When gaseous CoH(PF3)3 is calculated with ωB97M-V//ωB97X-D3(BJ), the ground-state spin multiplicity is 1.
When gaseous RhO(Me-amd)(CO)2 (Me-amd: N,N'-dimethylacetamidinate) is calculated with ωB97M-V//ωB97X-D3(BJ) (remark: a species has a lower, rearranged form), the ground-state spin multiplicity is 1.